First-principles data

crystal & space group & theory & formation energy [eV/atom] \\
\hline
K2CdZnF6 & Fm-3m & PET-MAD-S 1.6 (machine-learned potential) & -2.79 \\